First-principles data

## Ni$_2$PTe$_2$ [P6$_3$/mmc], two-dimensional (2D) nanosheet, N = 2 layers
r²SCAN+rVV10 results
calculated band gap E$_g$: 0.00 eV